First-principles data

tetragonal SrCu₂Sb₂ (space group P4/nmm), (110) surface plane, 9.0 Å thin film by SevenNet-0 (machine-learned potential) -> surface energy 0.43 J/m²
monoclinic CdZn₂O₃ (space group Cm), Mn substituting for Zn (MnZn) (site 4 of 4), Mn doping level: 12.5% by r²SCAN -> cell length a 12.33 Å, b 3.353 Å, cell length c 7.998 Å, average distance from the dopant site to its 4 nearest neighbors 2.024 Å, relative change in volume per atom 0.910 %
In₅GaSe₆, 2D sheet by PBEsol (remark: doubtful) -> E_vac − E_VBM 5.98 eV
trigonal ordered Ga₀.₅In₀.₅As₀.₃₇₅P₀.₁₂₅Sb₀.₅ (space group P3m1) by PET-OMat-S+D3(BJ) (machine-learned potential) -> elastic tensor component C44 20.57 GPa, ω_max(Γ) of the simulation cell 325.4 cm-1, excess enthalpy over a mechanical mixture of P3m1 GaInAsSb and P3m1 GaInPSb 0.117 meV per atom, Hill-averaged Poisson ratio 0.285, H_V (empirical estimate) 3.931 GPa, polycrystalline P-wave velocity 3.996 km s⁻¹